| Crystal | Space group | Method | Result |
|---|---|---|---|
| CuPbPF | P4/mmm | PBE | elastic stiffness constant C13 30.84 GPa; elastic stiffness constant C33 273.4 GPa; elastic stiffness constant C44 17.64 GPa; Poisson's ratio ν_H in the Hill approximation 0.292; longitudinal sound velocity v_l (polycrystalline) 3.623 km s⁻¹; shear sound speed (polycrystalline) 1.965 km s⁻¹ |
| Cs2ClI | R-3m | PBEsol | elastic stiffness constant C13 10.01 GPa; elastic stiffness constant C33 16.28 GPa; elastic stiffness constant C44 9.65 GPa; Poisson's ratio ν_H in the Hill approximation 0.299; longitudinal sound velocity v_l (polycrystalline) 2.322 km s⁻¹; shear sound speed (polycrystalline) 1.244 km s⁻¹ |
| TlKBr2 | P-3m1 | r²SCAN | elastic stiffness constant C13 13.94 GPa; elastic stiffness constant C33 30.57 GPa; elastic stiffness constant C44 11.75 GPa; Poisson's ratio ν_H in the Hill approximation 0.327; longitudinal sound velocity v_l (polycrystalline) 2.419 km s⁻¹; shear sound speed (polycrystalline) 1.225 km s⁻¹ |
| TiTaRu2 | P4/mmm | PBEsol | elastic stiffness constant C13 218.8 GPa; elastic stiffness constant C33 323.1 GPa; elastic stiffness constant C44 93.87 GPa |